Calculated properties

When V_O with added F near the a-HfO₂/a-InGa₃Zn₂O₈ interface (0.2 Å deep in a-HfO₂, measured from interface 1) is calculated with r2SCAN (remark: one site in one model; includes a wider rearrangement of the stack; a lower structure may be missing; not checked against measurements), the E_bind (> 0 if bound) relative to interstitial F 4.0 Å into amorphous HfO₂, E_F at VBM (a-InGa₃Zn₂O₈) is -0.35 eV, the E_b(F) referenced to F interstitial 4.0 Å inside a-HfO₂, bound > 0, E_F = midgap of a-InGa₃Zn₂O₈ is 0.72 eV and the F binding energy relative to interstitial F 4.0 Å into a-HfO₂, positive if bound, E_F at the CBM of a-InGa₃Zn₂O₈ is 0.72 eV.